First-principles data

compound & symmetry & case & theory & remark & isotropic ²⁷Al HFCC [MHz] & ²⁷Al dipolar hyperfine coupling b (A$_∥$ = a$_{iso}$ + 2b) [MHz] \\
\hline
alpha-aluminum oxide & - & manganese on the aluminum site (MnAl), charge +1, spin 3/2, about C3 symmetry, nucleus: Al with 6 O at 1.84 to 1.99 Å, 2.82 Å from the atom with the most spin, mean of 3 alike & PBEsol on HSE06 geometries & the isotropic part lacks core polarization & 5.43 & 1.06 \\
wurtzite aluminum nitride & P6$_3$mc & titanium on the aluminum site neighboring silicon on the aluminum site (TiAl–SiAl), charge 0, spin 1, about C1 symmetry, nucleus: Al with 4 N at 1.83 to 1.91 Å, 3.14 Å from the atom with the most spin & hybrid DFT (HSE06) & the isotropic part lacks core polarization & 7.14 & 0.65 \\